Calculated properties

With HSE06, we obtain for an interstitial H atom next to Ge substituting for Si in α-quartz silica (charge 0, spin 1/2, about C1 symmetry, nucleus: O with 2 Si at 1.61 to 1.62 Å, 2.79 Å from the atom with the most spin) (remark: this charge is never the stable one) a Fermi contact hyperfine coupling a_iso of ¹⁷O of -63.8 MHz, an anisotropic ¹⁷O hyperfine coupling constant b (A∥ = a + 2b) of -9.10 MHz, a ¹⁷O quadrupolar coupling constant CQ of -5.48 MHz, an electric field gradient asymmetry parameter of 0.24, a Voronoi atomic spin population ρ of 0.083 electrons and a l = 0 projected spin population in the atom's PAW sphere of 0.007 electrons.